Computed values

Within DFT-PBEsol, WPt3 (space group P-3m1) is found to have a ΔH_f of -0.17 eV atom⁻¹. Within G0W0 with spin-orbit coupling, Rb4In2SnTa2O12 (space group P-3m1) is found to have a calculated band gap E_g of 5.09 eV. A (111) slab of zirconium(III) bromide (space group Fddd) was studied in DFT (r2SCAN), where its r2SCAN E_ads(H2O, molecular) equals -1.04 eV. Within DFT (r2SCAN), La2ZnO4 (space group P42/ncm) is found to have a V/N of 14.1 Å3/atom. Within the study of a defect (r²SCAN+rVV10, against HSE06's band edges, with one trapped carrier's self-interaction removed), boron-site beryllium (Be(B)) in CdAlBS4 (space group I-4) is found to have a mid-gap defect formation energy in the most favourable chemical-potential limit of 0.43 eV. Within a learned potential, on slabs that it relaxed and DFT didn't, BaMgTaN3 (space group Cmcm) is found to have a ⟨γ⟩_Wulff (MLIP-relaxed slabs, not DFT-relaxed) of 0.92 J/m², an area fraction of the dominant facet family in the Wulff shape (MLIP-relaxed slabs, no DFT relaxation) of 55 %, a Wulff shape flatness (MLIP-relaxed slabs, no DFT relaxation) of 2.11, a Wulff shape elongation (MLIP-relaxed slabs, no DFT relaxation) of 1.21 and a Wulff particle sphericity Ψ (surface slabs relaxed by a machine-learning force field, not DFT) of 0.77. LaAlN2 (space group P4/nmm) was studied in DFT (r2SCAN), where its density ρ equals 6.09 g cm⁻³, its formation energy ΔE_cp relative to the most competing phases equals 106 meV/atom and its E_coh per atom equals 5.76 eV atom⁻¹. Within the study of doping limits (r²SCAN+rVV10, against HSE06's band edges), w-boron monoarsenide is found to have a p-type Fermi-level pinning energy above the valence-band maximum of -1.28 eV and an E_C − E_F at the n-type doping limit of -0.04 eV. Within r²SCAN+D4, BiO2 (space group C2/c) is found to have a compression modulus of 88 GPa. Cd8TeS15 (space group R3) was studied in r²SCAN+rVV10, where its compression modulus equals 68 GPa. Within DFT (LDA), Co2GeSi (space group P21) (compare: mixture) is found to have a V_0 (LDA) of 10.94 Å3/atom and a LDA formation energy of -0.526 eV atom⁻¹. Within DFT (r2SCAN), Ta5NbIr4Pt2Al4Sb2 (space group C2) is found to have a density ρ of 12.31 g cm⁻³, a formation energy ΔE_cp relative to the most competing phases of 67 meV/atom and an E_coh per atom of 6.53 eV atom⁻¹. tellurium disulfide (space group P-3m1) was studied in hybrid DFT (HSE06), where its calculated minimum vertical gap between the valence and conduction bands equals 0.68 eV. Within DFT (r2SCAN), a (20-1) slab of Pt4AlGe2Si (space group P2_1) is found to have a work function of 4.66 eV. Within DFT (r2SCAN), Ba2LaC10O3 (space group Pmm2) is found to have a magnetic moment per atom of 0.00 Bohr magnetons per atom. A (001) slab of Ac2Au (space group Pnma) was studied in DFT (r2SCAN), where its work function equals 2.65 eV.